Computed values

1. dysprosium pyrogermanate in C2/m, #12: HSE06 ΔE_f -2.72 eV atom⁻¹
2. AgZn2GaSe4 in I-42m: r2SCAN+rVV10 ΔE_f -0.66 eV atom⁻¹
3. ScTi2O5 in Cmcm: r²SCAN ΔE_f -3.45 eV atom⁻¹
4. ZnSnF4 in Cmc21: r2SCAN+rVV10 ΔE_f -2.51 eV atom⁻¹
5. Sc2AgAl in Fm-3m: r²SCAN ΔE_f -0.38 eV atom⁻¹
6. PbLa4Se3 in I4/mmm, #139: r²SCAN ΔE_f -1.91 eV atom⁻¹
7. Ca2AgCoN2 in Pmmm, #47: r²SCAN ΔE_f -0.56 eV atom⁻¹
8. NbRh2 in Cmmm, #65: r²SCAN ΔE_f -0.55 eV atom⁻¹
9. Ni5Rh4 in I4/mmm, #139: PBEsol ΔE_f 0.05 eV atom⁻¹
10. Sc4SbTe3 in I4/mmm, #139: vdW-DF3-opt2 ΔE_f -1.14 eV atom⁻¹
11. ordered Zr0.25Ti0.75N in Cmmm, #65: PBEsol ΔE_f -1.88 eV atom⁻¹
12. MoPt in P4/mmm, #123: r²SCAN ΔE_f -0.28 eV atom⁻¹
13. Ba2(CN2)Br2 in C2/m: rev-vdW-DF2 ΔE_f -1.52 eV atom⁻¹
14. PuBr3-type dysprosium chloride: r2SCAN+rVV10 ΔE_f -2.70 eV atom⁻¹ [lab value: formation enthalpy -977 kJ/mol (γ, PuBr3 type, 298 K)]
15. NaAlSe2 in I4/mcm, #140: r²SCAN ΔE_f -1.21 eV atom⁻¹
16. SrZnBi2 in I4/mmm, #139: r²SCAN ΔE_f -0.54 eV atom⁻¹
17. La3Bi2Te in Immm, #71: r²SCAN ΔE_f -1.51 eV atom⁻¹
18. KTbSe4 in P4/nbm, #125: r²SCAN ΔE_f -1.36 eV atom⁻¹
19. ZrNbN2 in R-3m: r²SCAN ΔE_f -1.54 eV atom⁻¹
20. KIr2Sb2 in I4/mmm, #139: r2SCAN+rVV10 ΔE_f -0.32 eV atom⁻¹
21. G-phase Sc6Ni16Ge7: r2SCAN+rVV10 ΔE_f -0.61 eV atom⁻¹
22. orthorhombic zinc monoarsenide: r2SCAN+rVV10 ΔE_f -0.19 eV atom⁻¹
23. Sc3Co2In4 in P-6, #174: r2SCAN+rVV10 ΔE_f -0.41 eV atom⁻¹
24. PmAl3 in P6_3/mmc, #194: r²SCAN ΔE_f -0.49 eV atom⁻¹